At the LAK level, hexagonal Mg₃Pt (P6₃cm) (structure optimized with r2SCAN) shows a ballistic conductance per area (across the (0001) plane) of 0.524 ×10¹⁵ S/m², a ballistic conductance per area (across the (10-10) plane) of 0.494 ×10¹⁵ S/m², a ballistic conductance per area (across the (11-20) plane) of 0.505 ×10¹⁵ S/m² and a ballistic conductance per area (across the (10-11) plane) of 0.535 ×10¹⁵ S/m².

According to HSE, MoPt2-type WPt₂ (remark: not checked against measurements) has a ballistic conductance per area (across the (111) plane) of 0.982 ×10¹⁵ S/m² and a ballistic conductance per area (mean over all planes) of 0.800 ×10¹⁵ S/m².